Calculated properties

## aqueous [Cd(C4H4O6)(OH)(H2O)2]⁻, distorted octahedral, singlet, ligand bound by 2 alcohol OH and 1 carboxyl O, protonated at coordinated alcohol O ×2; ligand, in any protonation state: L-tartrate
ωB97M-V/SMD//B3LYP-D4 with no outer waters results
ligand carboxyl O–Cd Wiberg bond order: 0.11
lowest Wiberg bond order from Cd to the ligand's alcohol OH: 0.06
highest Wiberg bond order from Cd to the ligand's alcohol OH: 0.07
Wiberg bond order of the Cd–hydroxide bond: 0.26
smallest Cd–O(water) Wiberg bond index (WBI): 0.09
highest Wiberg bond index (WBI) between Cd and a coordinated water molecule: 0.10